formula	symmetry	case	expt.	method	remark	CBM depth below vacuum [eV]
HfSSe	P-3m1, no. 164	freestanding sheet, 3 ML	-	DFT (LDA)	-	5.41
HfZrSeO₅	-	freestanding sheet	-	DFT (LDA)	doubtful	4.29
magnesium germanium nitride	P3m1, no. 156	(11-20) facet, film 12.8 angstroms in thickness	-	DFT (r2SCAN)	-	3.79
MoWSe4	-	sheet	-	DFT-PBEsol	-	3.69
TiO2	-	(100) film, about 14 Å thick	-	rVV10	-	5.56
B₃N₂P	Imm2, no. 44	(100) facet, film 8.3 angstroms in thickness	-	DFT (LDA)	-	4.64
In₂AlP₂Sb	Imm2, no. 44	(100) facet, film 10.5 angstroms in thickness	-	DFT-PBEsol	-	4.29
CdZnTe₂	Pmn2₁, no. 31	(100) facet, film 4.5 angstroms in thickness	-	BLYP+D3(BJ)	-	2.57
MoSSe	P6₃mc, no. 186	freestanding sheet, 2 ML	-	DFT (r2SCAN)	doubtful	3.69
YSc₂InN₄	I4/mmm, no. 139	(100) facet, film 7.0 angstroms in thickness	-	RPBE	-	2.28
ilmenite-type magnesium metasilicate	-	(10-11) facet, film 15.6 angstroms in thickness	-	HSE06@PBE	-	1.74
beta-trisilicon tetranitride	P6₃/m, no. 176	(0001) facet, film 4.4 angstroms in thickness	Si3N4 (amorphous): electron affinity 2 eV	DFT-PBEsol	-	4.63